Task: estimate the r²SCAN+rVV10 result for P replacing Se (P_Se) (next to 3 Pt) in HfPtSe₄ (P-3m1) (1 in 16) (remark: doubtful: it includes the strain energy of another functional's geometry).
Answer: energy of substitution 0.91 eV

Task: estimate the PBE+D3(BJ) result for As replacing Se (As_Se) (site 1 of 3) in ordered MoS₀.₅Se₁.₅ (Pmn2₁) (1 in 12).
Answer: energy of substitution 1.38 eV

Q: What does r²SCAN+rVV10 give for Ru replacing Co (Ru_Co) (site 2 of 2) in Co₃NiSi₈ (Fmmm) (1 in 6) (remark: doubtful: it includes the strain energy of another functional's geometry)?
A: The energy of substitution is 0.69 eV.

Task: estimate the SevenNet-l3i5 (machine-learned potential) result for O replacing N (O_N) in titanium mononitride (I4/mmm) (under -1% of biaxial strain in the (001) plane, 1 in 16).
Answer: energy of substitution -1.30 eV